Simulation summary

## methyl-terminated amorphous SiO₂ with residual OH (2.8 Si-CH₃ and 1.4 OH per nm²), a model of SiOCH, tricarbonyl(1,3-cyclohexadiene)ruthenium adsorbed on a full inhibitor layer of bis(dimethylamino)dimethylsilane (bound by SiMe2(NMe2)2 + H* → SiC4H12N* + C2H7N; 0.7 per nm²), 1.45 nm² cell
transition-state theory on ωB97M-V//r2SCAN+rVV10 results
remark: not checked against measurements; one patch of a glass that a learned potential made; the slab may have a lower form; with estimated vibrations
150 °C rate constant for desorption as the intact molecule, as log10(k/s⁻¹): 11.1
250 °C rate constant for desorption as the intact molecule, as log10(k/s⁻¹): 12.4

## β-Si3N4(0001) with 6.0 OH and 6.0 NH per nm², carrying the product of Ru(dmbd)(CO)3 → Ru(dmbd)(CO)2* + CO, H2 adsorbed, 1.50 nm² cell
transition-state theory on ωB97M-V//r2SCAN+rVV10 results
remark: not checked against measurements; the slab has a lower form
150 °C rate constant for desorption as the intact molecule, as log10(k/s⁻¹): 12.7
250 °C rate constant for desorption as the intact molecule, as log10(k/s⁻¹): 12.8
350 °C rate constant for desorption as the intact molecule, as log10(k/s⁻¹): 12.7
450 °C rate constant for desorption as the intact molecule, as log10(k/s⁻¹): 12.7

## pristine Ru(0001), tetrakis(ethylmethylamido)hafnium adsorbed on a full inhibitor layer of 3-hexyne (bound by hexyne → C6H9* + ½ H2; 3.2 per nm²), less one molecule per cell,, 1.57 nm² cell
transition-state theory on r2SCAN+rVV10 results
remark: not checked against measurements; with estimated vibrations
150 °C rate constant for desorption as the intact molecule, as log10(k/s⁻¹): 12.7

## pristine W(110), tetraisopropoxohafnium adsorbed on a full inhibitor layer of acetic acid (bound by AcOH → C2H3O2* + ½ H2; 7.4 per nm²), less one molecule per cell,, 1.48 nm² cell
transition-state theory on r2SCAN+rVV10 results
remark: not checked against measurements; with estimated vibrations
150 °C rate constant for desorption as the intact molecule, as log10(k/s⁻¹): 12.1